formula  space group  system  method  CBM depth below vacuum [eV]
HfZrO4  I41md  (100) surface, ending in O over HfZrO2, from the bulk band edges  HSE06  2.98
ZnCr2SnO6  R3  (01-15) surface, ending in O over O and CrSn, from the bulk band edges  HSE06  3.33
NaMn2H2Si3BO11(010)  P-1, triclinic  top layer O, then 2 O, from the bulk band edges  HSE06  1.60
GaVO3 (gallium vanadium oxide)  P63/mmc, hexagonal  (0001) surface plane, top layer a half layer of GaO, then O, from the bulk band edges  HSE06  3.54
Ga2Te5 (gallium telluride)  I4/m, tetragonal  (100) surface plane, top layer Te, then Te and Ga2Te, from the bulk band edges  r²SCAN+rVV10  4.57
BaHfSi3O9(11-20)  P-6c2, hexagonal  top layer a half layer of Si2O4, then O, from the bulk band edges  r²SCAN  2.53
AgGaSeS(110)  Cc, monoclinic  top layer S, then Ga, from the bulk band edges  HSE06  4.64
anti-Ruddlesden–Popper Ca4As2O(103)  I4/mmm, tetragonal  top layer a half layer of Ca, then As, from the bulk band edges  r²SCAN  0.66